First-principles data

beta-Li$_3$O$_4$Ta, point defect Mn$_{Li}$, 8f lattice site located at 0.18, 0.38, 0.36 / r2SCAN with HSE06 band edges / zero phonon line (electron capture at charge +2): 3.23 eV / relaxation energy (electron capture at charge +2): 1.72 eV / mean phonon energy (electron capture at charge +2): 65 meV / lower bound on the Huang Rhys factor (electron capture at charge +2): 26.3 / classical barrier to nonradiative capture (electron capture at charge +2): 0.33 eV / emission peak if radiative (electron capture at charge +2): 1.51 eV
4H-Ge (P63/mmc), C on Ge's site, site 4e at 0 0 0.09, in the growth that favours it most / r2SCAN with HSE06 band edges / formation energy with Fermi level in mid gap: 2.39 eV
BaGeNiSn$_2$(0 0 1) surface (I4mm), terminated by half a plane of Ba, with Ge beneath and, on the other side, terminated by half a plane of Ba, with Ni beneath / DFT (r2SCAN) / mean surface energy: 0.93 J/m² / mean tensile surface stress averaged over directions: -0.1 N/m
AlInMgTe$_4$ (I$\bar{4}$), point defect Zn$_{In}$ / r2SCAN+rVV10 with HSE06 band edges (remark: further charges may be stable) / transition level above valence band (0/-1): 0.57 eV / transition level below conduction band (0/-1): 1.61 eV
Au$_4$CeSi$_2$(0 1 0) surface (Cmmm), terminated by 2 Au, with Si beneath / DFT (r2SCAN) / work function: 4.3 eV
η-Mn$_3$N$_2$(1 1 2) surface, MnN-terminated, with Mn beneath / DFT (r2SCAN) / surface energy: 1.5 J/m2
Ni$_3$PdSi$_4$(1 0 0) surface (P2$_1$/m), terminated by half a plane of Si, with Si, Ni$_2$Pd$_2$, Si, Si and 2 Si beneath / DFT (r2SCAN) / work function: 4.8 eV
antiperovskite OSnSr$_3$ (Pm$\bar{3}$m), point defect Va$_{O}$, under the most favorable growth conditions for the defect / r2SCAN+rVV10 with HSE06 band edges (remark: further charges may be stable) / formation energy with Fermi level at valence band top (charge +1): 0.58 eV / formation energy with Fermi level at valence band top (charge 0): 0.73 eV